First-principles data

Task: estimate the GGA-PBEsol result for In4AlP3Sb2 in Imm2.
Answer: Voigt–Reuss–Hill shear modulus 27.50 GPa, VRH Young's modulus 71.21 GPa, Poisson's ratio (Voigt–Reuss–Hill average) 0.295, Vickers hardness predicted by an empirical model 4.152 GPa, longitudinal acoustic velocity (polycrystalline average) 4.378 km s⁻¹ and shear sound speed (polycrystalline) 2.361 km s⁻¹

Q: What does PET-OMAD-S (machine-learned potential) give for B2 ZrRu in Pm-3m?
A: The Voigt–Reuss–Hill shear modulus is 77.20 GPa, the VRH Young's modulus is 203.2 GPa, the single-crystal elastic constant C11 is 331.9 GPa, the single-crystal elastic constant C12 is 109.8 GPa, the single-crystal elastic constant C44 is 60.30 GPa and the highest zone-center phonon frequency of the computed cell is 225.2 1/cm.

Task: estimate the MACE-MPA-0 (machine-learned potential) result for tetragonal C2 Si1 Ta2 V1 in I4mm.
Answer: Voigt–Reuss–Hill shear modulus 85.97 GPa, VRH Young's modulus 227.6 GPa, single-crystal elastic constant C11 372.4 GPa, single-crystal elastic constant C12 180.4 GPa, single-crystal elastic constant C13 133.2 GPa and single-crystal elastic constant C33 313.9 GPa

Task: estimate the PET-OMat-S (machine-learned potential) result for tetragonal ordered CsNa0.5Li0.5S in P-4m2.
Answer: Voigt–Reuss–Hill shear modulus 10.19 GPa, VRH Young's modulus 26.07 GPa, single-crystal elastic constant C11 35.15 GPa, single-crystal elastic constant C12 15.56 GPa, single-crystal elastic constant C13 14.23 GPa and single-crystal elastic constant C33 23.33 GPa

Q: What does PET-OMat-S (machine-learned potential) give for monoclinic Cd2 In3 Mg1 Sc6 in C2/m?
A: The Voigt–Reuss–Hill shear modulus is 27.61 GPa, the VRH Young's modulus is 72.36 GPa, the highest zone-center phonon frequency of the computed cell is 277.6 1/cm, the Poisson's ratio (Voigt–Reuss–Hill average) is 0.311, the longitudinal acoustic velocity (polycrystalline average) is 4.351 km s⁻¹ and the shear sound speed (polycrystalline) is 2.280 km s⁻¹.

Q: What does GGA-PBEsol give for rhombohedral Li3 S1 Se3 Ta1 in R3m?
A: The Voigt–Reuss–Hill shear modulus is 5.69 GPa, the VRH Young's modulus is 14.42 GPa, the single-crystal elastic constant C11 is 17.19 GPa, the single-crystal elastic constant C12 is 4.72 GPa and the single-crystal elastic constant C13 is 8.59 GPa.

Task: estimate the PET-OMAD-S (machine-learned potential) result for tetragonal Nb1 W3 in P4/mmm.
Answer: Voigt–Reuss–Hill shear modulus 97.83 GPa, VRH Young's modulus 260.5 GPa, energy relative to the Fm-3m phase 10.40 meV per atom, Poisson's ratio (Voigt–Reuss–Hill average) 0.332, longitudinal acoustic velocity (polycrystalline average) 4.833 km s⁻¹ and shear sound speed (polycrystalline) 2.426 km s⁻¹

Task: estimate the MACE-MPA-0 (machine-learned potential) result for hexagonal Cu1 Sn2 Ti6 in P-62m.
Answer: Voigt–Reuss–Hill shear modulus 39.11 GPa, VRH Young's modulus 105.5 GPa, single-crystal elastic constant C11 169.1 GPa, single-crystal elastic constant C12 97.70 GPa, single-crystal elastic constant C13 100.8 GPa and single-crystal elastic constant C33 127.7 GPa

Task: estimate the PET-MAD-S 1.6+D3(BJ) (machine-learned potential) result for Li2TiF6 in P-31m.
Answer: Voigt–Reuss–Hill shear modulus 45.91 GPa, VRH Young's modulus 112.3 GPa, single-crystal elastic constant C11 115.4 GPa, single-crystal elastic constant C12 33.04 GPa, single-crystal elastic constant C13 44.14 GPa and single-crystal elastic constant C33 140.4 GPa

Q: What does GGA-PBEsol give for trigonal C3 Si1 in P31m?
A: The Voigt–Reuss–Hill shear modulus is 261.1 GPa, the VRH Young's modulus is 604.5 GPa, the highest zone-center phonon frequency of the computed cell is 1092 1/cm, the ΔH_mix from the P63/mmc end members Si and C is 270.6 meV per atom, the Poisson's ratio (Voigt–Reuss–Hill average) is 0.158 and the Vickers hardness predicted by an empirical model is 39.42 GPa.

Q: What does PET-OMAD-S (machine-learned potential) give for Ba4AsBiO in I4mm?
A: The Voigt–Reuss–Hill shear modulus is 15.40 GPa, the VRH Young's modulus is 39.88 GPa, the single-crystal elastic constant C11 is 47.25 GPa, the single-crystal elastic constant C12 is 28.95 GPa, the single-crystal elastic constant C13 is 19.77 GPa and the single-crystal elastic constant C33 is 60.07 GPa.

Q: What does DFT-LDA give for In2AlGaSbAs3 in Cm?
A: The Voigt–Reuss–Hill shear modulus is 32.29 GPa, the VRH Young's modulus is 82.44 GPa, the Poisson's ratio (Voigt–Reuss–Hill average) is 0.276, the Vickers hardness predicted by an empirical model is 4.876 GPa, the longitudinal acoustic velocity (polycrystalline average) is 4.429 km s⁻¹ and the shear sound speed (polycrystalline) is 2.462 km s⁻¹.

Task: estimate the MACE-MPA-0 (machine-learned potential) result for monoclinic In3 Ni2 Sn3 Sr2 in C2.
Answer: Voigt–Reuss–Hill shear modulus 21.82 GPa, VRH Young's modulus 57.49 GPa, highest zone-center phonon frequency of the computed cell 211.5 1/cm, energy of mixing ΔE_mix (reference states: SrNiSn3 and SrNiIn3, both in space group I4mm) -16.14 meV per atom, Poisson's ratio (Voigt–Reuss–Hill average) 0.318 and longitudinal acoustic velocity (polycrystalline average) 3.530 km s⁻¹

Task: estimate the SevenNet-l3i5 (machine-learned potential) result for rhombohedral As1 B2 K1 O6 in R-3.
Answer: Voigt–Reuss–Hill shear modulus 40.52 GPa, VRH Young's modulus 100.8 GPa, single-crystal elastic constant C11 221.9 GPa, single-crystal elastic constant C12 39.70 GPa, single-crystal elastic constant C13 34.39 GPa and single-crystal elastic constant C33 55.68 GPa

Task: estimate the SevenNet-l3i5+D3(BJ) (machine-learned potential) result for rhombohedral ordered GaTe0.5Se0.5 in R3m.
Answer: Voigt–Reuss–Hill shear modulus 11.14 GPa, VRH Young's modulus 29.47 GPa, single-crystal elastic constant C11 60.11 GPa, single-crystal elastic constant C12 28.80 GPa, single-crystal elastic constant C13 14.84 GPa and single-crystal elastic constant C33 31.31 GPa

Q: What does rVV10 give for cubic Al1 Ir1 Ti1 Zn1 in F-43m?
A: The Voigt–Reuss–Hill shear modulus is 39.80 GPa, the VRH Young's modulus is 110.5 GPa, the single-crystal elastic constant C11 is 172.7 GPa, the single-crystal elastic constant C12 is 159.9 GPa and the single-crystal elastic constant C44 is 104.0 GPa.

Task: estimate the PET-OMAD-S (machine-learned potential) result for Sc2MoAl2Ga in C2/m.
Answer: Voigt–Reuss–Hill shear modulus 53.00 GPa, VRH Young's modulus 134.9 GPa, highest zone-center phonon frequency of the computed cell 420.4 1/cm, energy of mixing ΔE_mix (reference states: Sc2MoAl3 and Sc2MoGa3, both in space group R-3m) -7.531 meV per atom, Poisson's ratio (Voigt–Reuss–Hill average) 0.273 and longitudinal acoustic velocity (polycrystalline average) 5.880 km s⁻¹

Task: estimate the rVV10 result for orthorhombic Br2 Cl2 Ge1 In2 in Immm.
Answer: Voigt–Reuss–Hill shear modulus 8.12 GPa, VRH Young's modulus 22.14 GPa, Poisson's ratio (Voigt–Reuss–Hill average) 0.363, longitudinal acoustic velocity (polycrystalline average) 3.004 km s⁻¹ and shear sound speed (polycrystalline) 1.392 km s⁻¹

Q: What does PET-OMat-S (machine-learned potential) give for tetragonal Al2 V1 Zn1 in I-4m2?
A: The Voigt–Reuss–Hill shear modulus is 77.79 GPa, the VRH Young's modulus is 189.8 GPa, the single-crystal elastic constant C11 is 187.6 GPa, the single-crystal elastic constant C12 is 115.7 GPa, the single-crystal elastic constant C13 is 54.55 GPa and the single-crystal elastic constant C33 is 198.4 GPa.

Task: estimate the GFN1-xTB (tight binding) result for tetragonal Al1 As1 In2 P2 in I-4m2.
Answer: Voigt–Reuss–Hill shear modulus 22.01 GPa, VRH Young's modulus 59.40 GPa, single-crystal elastic constant C11 102.1 GPa, single-crystal elastic constant C12 42.98 GPa, single-crystal elastic constant C13 55.29 GPa and single-crystal elastic constant C33 80.81 GPa

Task: estimate the SevenNet-0 (machine-learned potential) result for LuRu2P2 in I4/mmm.
Answer: Voigt–Reuss–Hill shear modulus 29.21 GPa, VRH Young's modulus 82.40 GPa, single-crystal elastic constant C11 225.3 GPa, single-crystal elastic constant C12 131.8 GPa, single-crystal elastic constant C13 110.7 GPa and single-crystal elastic constant C33 226.9 GPa

Q: What does PET-OMat-S+D3(BJ) (machine-learned potential) give for monoclinic Br3 Cl1 Hg1 K2 in Cm?
A: The Voigt–Reuss–Hill shear modulus is 7.82 GPa, the VRH Young's modulus is 20.57 GPa, the highest zone-center phonon frequency of the computed cell is 235.6 1/cm, the Poisson's ratio (Voigt–Reuss–Hill average) is 0.315, the longitudinal acoustic velocity (polycrystalline average) is 2.670 km s⁻¹ and the shear sound speed (polycrystalline) is 1.389 km s⁻¹.

Task: estimate the GGA-PBEsol result for monoclinic Ge2 La1 O7 Sc1 in C2.
Answer: Voigt–Reuss–Hill shear modulus 44.85 GPa, VRH Young's modulus 119.4 GPa, Poisson's ratio (Voigt–Reuss–Hill average) 0.331, longitudinal acoustic velocity (polycrystalline average) 6.022 km s⁻¹ and shear sound speed (polycrystalline) 3.028 km s⁻¹

Q: What does SevenNet-l3i5 (machine-learned potential) give for orthorhombic Pt3 Sc2 Zr1 in Immm?
A: The Voigt–Reuss–Hill shear modulus is 28.61 GPa, the VRH Young's modulus is 80.54 GPa, the Poisson's ratio (Voigt–Reuss–Hill average) is 0.408, the longitudinal acoustic velocity (polycrystalline average) is 4.085 km s⁻¹, the shear sound speed (polycrystalline) is 1.612 km s⁻¹ and the Debye temperature ΘD from the average sound velocity is 202.9 K.

Task: estimate the SevenNet-0 (machine-learned potential) result for rhombohedral Co2 La1 Mn1 in R-3m.
Answer: Voigt–Reuss–Hill shear modulus 24.51 GPa, VRH Young's modulus 67.55 GPa, single-crystal elastic constant C11 158.1 GPa, single-crystal elastic constant C12 80.35 GPa, single-crystal elastic constant C13 68.68 GPa and single-crystal elastic constant C33 103.2 GPa

Q: What does PET-OMat-S (machine-learned potential) give for monoclinic Au1 Ba1 Na1 Te2 in P2/c?
A: The Voigt–Reuss–Hill shear modulus is 7.64 GPa, the VRH Young's modulus is 20.53 GPa, the highest zone-center phonon frequency of the computed cell is 186.8 1/cm, the Poisson's ratio (Voigt–Reuss–Hill average) is 0.344, the longitudinal acoustic velocity (polycrystalline average) is 2.416 km s⁻¹ and the shear sound speed (polycrystalline) is 1.178 km s⁻¹.

Q: What does PET-OMat-S (machine-learned potential) give for trigonal Cu2 In1 Sb2 in P-3m1 (remark: doubtful: it relaxed to a cell whose proportions differ from the given one's by over 8%)?
A: The Voigt–Reuss–Hill shear modulus is 13.23 GPa, the VRH Young's modulus is 36.29 GPa, the single-crystal elastic constant C11 is 65.86 GPa, the single-crystal elastic constant C12 is 50.88 GPa, the single-crystal elastic constant C13 is 27.89 GPa and the single-crystal elastic constant C33 is 80.52 GPa.

Q: What does PET-OMAD-S (machine-learned potential) give for orthorhombic Cu1 La2 Os1 Si6 in Amm2?
A: The Voigt–Reuss–Hill shear modulus is 42.26 GPa, the VRH Young's modulus is 112.0 GPa, the highest zone-center phonon frequency of the computed cell is 391.8 1/cm, the energy of mixing ΔE_mix (reference states: LaCuSi3 and LaOsSi3, both in space group I4mm) is -30.49 meV per atom, the Poisson's ratio (Voigt–Reuss–Hill average) is 0.325 and the longitudinal acoustic velocity (polycrystalline average) is 4.943 km s⁻¹.

Q: What does r2SCAN meta-GGA give for tetragonal ordered Cd0.5Hg0.5Te in I-42d?
A: The Voigt–Reuss–Hill shear modulus is 13.91 GPa, the VRH Young's modulus is 37.44 GPa, the single-crystal elastic constant C11 is 51.18 GPa, the single-crystal elastic constant C12 is 34.87 GPa and the single-crystal elastic constant C13 is 34.93 GPa.

Q: What does PET-MAD-S 1.6+D3(BJ) (machine-learned potential) give for cubic Ba1 Cl6 Si1 in Fm-3m?
A: The Voigt–Reuss–Hill shear modulus is 8.89 GPa, the VRH Young's modulus is 24.01 GPa, the single-crystal elastic constant C11 is 68.01 GPa, the single-crystal elastic constant C12 is 5.93 GPa, the single-crystal elastic constant C44 is 2.46 GPa and the highest zone-center phonon frequency of the computed cell is 389.6 1/cm.

Q: What does PET-MAD-S 1.6 (machine-learned potential) give for Cs3ZnF6 in P-1 (remark: doubtful)?
A: The Voigt–Reuss–Hill shear modulus is 9.95 GPa, the VRH Young's modulus is 27.31 GPa, the Poisson's ratio (Voigt–Reuss–Hill average) is 0.372, the longitudinal acoustic velocity (polycrystalline average) is 3.221 km s⁻¹, the shear sound speed (polycrystalline) is 1.456 km s⁻¹ and the Debye temperature ΘD from the average sound velocity is 178.8 K.

Q: What does HSE06 hybrid DFT give for tetragonal Ba1 K2 O4 Pt1 in I-4m2?
A: The Voigt–Reuss–Hill shear modulus is 26.04 GPa, the VRH Young's modulus is 68.03 GPa, the single-crystal elastic constant C11 is 136.8 GPa, the single-crystal elastic constant C12 is 69.90 GPa, the single-crystal elastic constant C13 is 21.03 GPa and the single-crystal elastic constant C33 is 74.92 GPa.